Simulation summary

## YZr₂Au (space group No. 99)
MACE-MPA-0 (machine-learned potential) results
remark: without LO-TO splitting
top optical phonon: 172 cm⁻¹